First-principles data

crystal	symmetry	functional	result
Ag$_2$ZnF$_6$	P2$_1$/c, No. 14	r²SCAN	mean Bader basin volume (Ag) 15.9 Å³; mean Bader basin volume (Zn) 8.7 Å³; mean Bader basin volume (F) 14.6 Å³
ZrTaAl$_6$	P4/mmm, No. 123	r²SCAN	mean Bader basin volume (Zr) 16.4 Å³; mean Bader basin volume (Ta) 23.6 Å³; mean Bader basin volume (Al) 15.4 Å³